First-principles data

When Pt3Ga2Bi (space group Cmcm) is calculated with r²SCAN, the atomic volume is 18.7 Å3/atom.

We ran r²SCAN shifted to the HSE06 gap on CaMgGe2O6 (space group C2/c) and found that its threshold energy for direct absorption of 1 per micrometer is 4.76 eV, its calculated optical absorption onset relative to Eg is 0.20 eV, its threshold energy for direct absorption of 10 per micrometer is 5.85 eV, its linear absorption coefficient (direct transitions, 589 nm) is 0.00 per μm and its ideal solar cell efficiency for a 0.5 μm thick absorber with direct absorption only is 0.0 %.

We ran r²SCAN on Sc8FeGa2 (space group C2/m, no. 12) and found that its modulus of rigidity (G) is 33.1 GPa, its modulus of elasticity is 85.3 GPa, its Poisson ratio is 0.29, its mass per unit volume is 4.05 g/cc, its bulk modulus B is 66.9 GPa and its elastic anisotropy index Aᵁ is 0.43.

When K2U(BO3)2 (space group R-3m, no. 166) is calculated with r²SCAN+U shifted to the HSE06 gap, the threshold energy for direct absorption of 1 per micrometer is 3.64 eV, the calculated optical absorption onset relative to Eg is 0.71 eV, the threshold energy for direct absorption of 10 per micrometer is 5.91 eV, the linear absorption coefficient (direct transitions, 589 nm) is 0.00 per μm and the ideal solar cell efficiency for a 0.5 μm thick absorber with direct absorption only is 0.8 %.

We ran r²SCAN on CaZnGa (space group Pnma) and found that its Bader partial charge averaged over Ca sites is 1.35 e, its Bader partial charge averaged over Zn sites is -0.53 e and its Bader partial charge averaged over Ga sites is -0.82 e.

We ran r²SCAN on Hf4AlC3 (space group P63/mmc, no. 194) and found that its interband part of Im ε(ω) at a photon energy of 0.5 eV is 38, its interband part of Im ε(ω) at a photon energy of 0.75 eV is 27, its interband part of Im ε(ω) at a photon energy of 1 eV is 18, its interband part of Im ε(ω) at a photon energy of 1.25 eV is 20, its interband part of Im ε(ω) at a photon energy of 1.5 eV is 19 and its interband part of Im ε(ω) at a photon energy of 2 eV is 21.

When Sr3MgGeN4 (space group Pnna, no. 52) is calculated with r²SCAN, the effective mass of holes in the a direction is 2.0 m_e, the m*h,b is 2.2 m_e and the hole eff. mass (c direction) is 2.6 m_e.

When TaCo4Pd (space group F-43m, no. 216) is calculated with r²SCAN, the small-sphere absorption in water over the 400–700 nm range is 12 μm²/μm³ and the small-sphere absorption in water over the 700–1350 nm range is 3.8 μm²/μm³.

When K3NaMg2F9 (space group P-3m1, no. 164) is calculated with HSE, the calculated spin-resolved band gap (one channel) is 9.59 eV.

We ran r²SCAN+rVV10 on Ba3PTe (space group P21/m, no. 11) and found that its logarithmic volume derivative of the magnetic moment is 0.17 and its bulk modulus B is 27.6 GPa.

When BaNi4As2 (space group Cmmm, no. 65) is calculated with r²SCAN, the interband part of Im ε(ω) at a photon energy of 0.5 eV is 45, the interband part of Im ε(ω) at a photon energy of 0.75 eV is 39, the interband part of Im ε(ω) at a photon energy of 1 eV is 34, the interband part of Im ε(ω) at a photon energy of 1.25 eV is 25, the interband part of Im ε(ω) at a photon energy of 1.5 eV is 23 and the interband part of Im ε(ω) at a photon energy of 2 eV is 16.

When Pd2AuTe6 (space group P-31m, no. 162) is calculated with r²SCAN+rVV10, the nearest-neighbour bond length d(Pd–Te) is 2.72 Å and the nearest-neighbour bond length d(Au–Te) is 2.82 Å.